- Ti₂Al (100) surface (Pnma), 10.2 Å thin film: DFT-LDA mean density of states in a window of roughly ±0.2 eV centred on EF 1.208 states/eV per atom
- ZrTaSi (I4/mmm): GAM mean density of states in a window of roughly ±0.2 eV centred on EF 0.461 states/eV per atom
- AgIn2Sn2 (I4mm): HISS mean density of states in a window of roughly ±0.2 eV centred on EF 0.371 states/eV per atom
- HfTi₂Se (110) surface (Cmcm), 9.9 Å thin film: rev-vdW-DF2 mean density of states in a window of roughly ±0.2 eV centred on EF 0.824 states/eV per atom
- AgCu₅ (110) surface (Amm2), 5.5 Å thin film: AM05 (remark: doubtful) mean density of states in a window of roughly ±0.2 eV centred on EF 0.311 states/eV per atom
- Ba₂Au₂Sn (100) surface (Immm), 7.1 Å thin film: DFT (PBEsol) (remark: doubtful) mean density of states in a window of roughly ±0.2 eV centred on EF 0.561 states/eV per atom
- Au₅Zn₂Ga₂ (110) surface (C2/m), 7.8 Å thin film: r2SCAN meta-GGA mean density of states in a window of roughly ±0.2 eV centred on EF 0.305 states/eV per atom
- Ta₃W₂Mo, (100) thin film, approximately 8 Å thick, indexed in the unit cell of the ordered structure: r2SCAN meta-GGA mean density of states in a window of roughly ±0.2 eV centred on EF 0.866 states/eV per atom
- SrPd₂Al (P6₃/mmc): GAM mean density of states in a window of roughly ±0.2 eV centred on EF 0.459 states/eV per atom
- MnGeS₄ (C2/m): DFT-LDA mean density of states in a window of roughly ±0.2 eV centred on EF 0.340 states/eV per atom, DOS spin polarization near EF 9.44 %, highest spin moment of any atom 2.593 Bohr magnetons
- La4CoBi2 (I4/mmm): HSE06 hybrid DFT mean density of states in a window of roughly ±0.2 eV centred on EF 0.628 states/eV per atom
- Ag₃Br₂Cl₂ (110) surface (P1̄), 9.2 Å thin film: HSE06 hybrid DFT mean density of states in a window of roughly ±0.2 eV centred on EF 0.240 states/eV per atom
- Mg₂AuAg (110) surface (Fm3̄m), 13.8 Å thin film: r²SCAN+SOC mean density of states in a window of roughly ±0.2 eV centred on EF 0.327 states/eV per atom
- Ta₄Nb₅ (100) surface (I4/mmm), 19.7 Å thin film: r2SCAN meta-GGA mean density of states in a window of roughly ±0.2 eV centred on EF 1.018 states/eV per atom
- Ag2RhCl6 (R-3): HSE06+D3(BJ) mean density of states in a window of roughly ±0.2 eV centred on EF 0.996 states/eV per atom
- Nb₆Mn₅Ru (001) surface (Immm), 6.5 Å thin film: HISS mean density of states in a window of roughly ±0.2 eV centred on EF 0.462 states/eV per atom, DOS spin polarization near EF -11.44 %, highest spin moment of any atom 3.820 Bohr magnetons